First-principles data

HfSi2O6 (space group Cm) was studied in r²SCAN, where its volume equals 9.7 Å³ per atom.

Cu2Au2Ag (space group C2/c) was studied in PET-OMat-S (machine-learned potential), where its volume equals 15.6 Å³ per atom.

Within PET-OMAD-S (machine-learned potential), K5AuO2Te (space group P4/mmm) is found to have a volume of 29.0 Å³ per atom.

CrB-type HfAl (space group Cmcm) was studied in r2SCAN+rVV10, where its volume equals 18.6 Å³ per atom.